First-principles data

crystal; case; theory; remark; ΔG of the reactant complex vs. separated reactants (25 °C) [kJ mol⁻¹]; free energy ΔG of the reaction intermediate referenced to infinitely separated reactants (adduct, 25 °C) [kJ mol⁻¹]; Gibbs free energy of TS2 (Ge–O bond formation, Si–Ge and O–O bond cleavage) relative to the separated reactants at 25 °C [kJ mol⁻¹]; ΔGPC relative to isolated reactants (T = 25 °C) [kJ mol⁻¹]
Si–Ge oxidation by HO₂⁻(aq) in SiGe modeled as the SiH₂F-GeH₃ cluster; 3 further explicit waters, etchant at 1 mol/L, multistep oxidation; r2SCAN-D4/SMD//B3LYP-D4; this method missed its lab check; 23.0; -38.6; -40.7; -462.7